r²SCAN predicts that silver diffusion via vacancies in hafnium (Hf) in P6_3/mmc (occupying the Hf lattice site, associated with a missing Hf atom) (remark: not checked against measurements) has a migration barrier (within the (001) plane) of 0.95 eV, a upper bound on the migration barrier (in all three dimensions) of 1.04 eV, a top of the highest hop in which the guest moves (above the lowest guest-vacancy pair) of 0.82 eV and a solute-vacancy binding energy (positive if they attract) of 0.09 eV.
ωB97X-D3(BJ) predicts that the reactant adduct in the vapor-phase ligand-exchange step ScHBr2 + SiH4 → ScH2Br + SiH3Br (multiplicity = 1) has an entropy at 298 K and 1 bar relative to the separated reactants of -127.8 J/(mol K), a Sc-Si distance (additional bond between the two reactants) of 2.91 Å, a Sc-Si Mayer bond order (additional bond between the two reactants) of 0.26, a Sc-H distance (additional bond between the two reactants) of 2.30 Å, a Sc-H Mayer bond order (additional bond between the two reactants) of 0.14 and a total Hirshfeld charge on the first reactant's atoms of -0.23 e.
r²SCAN gives a Ga atom (bonded to 4 O; 3.72 Å from the defect) at interstitial H (charge -1; as a hydroxyl; nearest metals Ga at 2.3 Å, Zn at 2.6 Å, In at 2.7 Å, Ga at 2.7 Å and Ga at 3.0 Å) in amorphous In-Ga-Zn oxide (In:Ga:Zn = 3:2:1) (remark: not checked against measurements; a learned potential made the glass; it may ionize in a larger cell; metals trap two of the electrons, and in HSE06 such forms are almost never as stable as charge +1; without the cell's charged background, about 0.2 eV higher per unit of positive charge; with the core hole its sign may differ) an initial-state Ga 1s binding-energy shift (relative to its element's mean in the defect-free film) of 0.24 eV and an initial-state Ga 1s binding-energy shift (relative to the same atom without the defect) of -0.15 eV.
DD-r2SCAN gives As on Ga's site next to B on Ga's site in zinc-blende GaAs in F-43m (in its lowest form at each charge) a relaxation volume (charge +1, Fermi level at the valence band top) of -13.2 Å³, a relaxation volume (charge +1, Fermi level at the conduction band bottom) of 5.1 Å³, a slope of the formation energy with tensile biaxial strain in the (001) plane (charge +1, Fermi level at the valence band top, minimum over orientations) of 48 meV/%, a slope of the formation energy with tensile biaxial strain in the (001) plane (charge +1, Fermi level at the valence band top, maximum over orientations) of 82 meV/%, a slope of the formation energy with tensile strain under uniaxial stress along [110] (charge +1, Fermi level at the valence band top, minimum over orientations) of -10 meV/% and a slope of the formation energy with tensile strain under uniaxial stress along [110] (charge +1, Fermi level at the valence band top, maximum over orientations) of 57 meV/%.
HSE predicts that Cd(Sn) in rutile tin dioxide (net magnetization 1 μB (q = -1), 0 μB (q = -2)) (remark: such energies were too low in their lab check) has a vertical emission energy if radiative (electron capture at charge -1) of 0.91 eV, a vertical photoionization energy (electron release from charge -2) of 2.18 eV, a vertical emission energy if radiative (hole capture at charge -2) of 0.68 eV and a vertical photoionization energy (hole release from charge -1) of 1.95 eV.
TASK predicts that substitutional N on an O site near the amorphous HfO2/amorphous In3GaZn2O8 interface (at a depth of 6.4 Å in amorphous In3GaZn2O8 from interface 1, with 1 Ga, 2 In and 1 Zn nearest neighbors) (remark: one site in one model; a metastable level in HSE06; the glass itself may hold the carrier; the same calculation in HSE06 missed its lab check) has a transition level above valence band of amorphous In3GaZn2O8 (0/-1) of 0.81 eV.
DD-PBE0 on HSE06 geometries gives Cd(Si) in quartz (silica) in P3_221 (charge -1, spin 1/2, about C1 symmetry, nucleus: O with 1 Si at 1.57 Å and 1 Cd at 2.05 Å, 2.97 Å from the atom with the most spin) an isotropic ¹⁷O hyperfine coupling a of -5.41 MHz, an axial ¹⁷O hyperfine coupling b (A∥ = a + 2b) of -2.33 MHz and a net spin on the atom (in its Voronoi cell) of 0.011 electrons.
PBE0-D3(BJ) on r2SCAN+rVV10 geometries predicts that one Ar atom in amorphous Y2Si2O7 (remark: not checked against measurements; a learned potential made the glass; in some cells one of the path's saddles is unconfirmed, so the barrier may be too low, or a lower path may be missing) has a barrier to permeation (highest point of the easiest path through the glass, relative to the free gas, median over 5 cells) of 3.84 eV and a barrier to diffusion (highest point of the easiest path through the glass, relative to the lowest site, median over 5 cells) of 3.13 eV.
DLPNO-CCSD(T)/CBS//B3LYP-D4 plus ωB97M-V/SMD solvation predicts that the aq. reaction producing H2SO4 + Si(OH)(GeH3)3 from S(O)2(OH)(OOH) + SiH(GeH3)3 (non-ionized species at 1 mol·L⁻¹ in pure water, solvent not modeled explicitly) (remark: checked against only a few measurements) has a Gibbs energy of reaction at 25 °C of -427.7 kJ/mol.
HSE gives Se-substitutional Pb in freestanding ML 2H-MoSe2 (remark: such values missed their lab check) a transition level above valence band (+1/0) of 0.28 eV, a transition level below conduction band (+1/0) of 1.69 eV, a transition level relative to the vacuum level (+1/0) of -5.44 eV, a transition level above valence band (0/-1) of 1.43 eV, a transition level below conduction band (0/-1) of 0.55 eV and a transition level relative to the vacuum level (0/-1) of -4.29 eV.
PBE0-D3(BJ)/SMD//B3LYP-D4 predicts that the aqueous WO2(OH)-OWO2OH + HBr reaction (W–O cleavage, WO3 cluster model) (etchant conc. 1 M, its parts pre-associated, 3 added explicit waters, alternate to the lowest path located, metal takes up the entering group first) (remark: this method missed its lab check; the metal has fewer neighbors than in many solids, so may react far more easily than its film; the metal may hold too few waters; ωB97M-V's barriers on metals are below measured ones; forms with a further bridge, which can be much lower, were left out) has a Gibbs energy barrier at 25 °C (largest rise from the reactants or any minimum reached first) of 56.6 kJ/mol.
r2SCAN+rVV10 predicts that a (100)-cut slab of B1-ZnO (Fm-3m) with 8 cationic layers and vacuum on both sides (2×2 slab, coverage of 2 HF per 36 Å² on each face) (remark: not checked against measurements) has a mean bond length of F bound to 4 cations (at the surface) of 2.18 Å, a mean Bader charge of F bound to 4 cations (at the surface) of -0.80 e, a mean bond length of O bound to 4 cations (at the surface) of 1.98 Å, a mean Bader charge of O bound to 4 cations (at the surface) of -1.24 e, a mean bond length of OH bound to 2 cations (at the surface) of 1.94 Å and a mean Bader charge of OH bound to 2 cations (at the surface) of -0.65 e.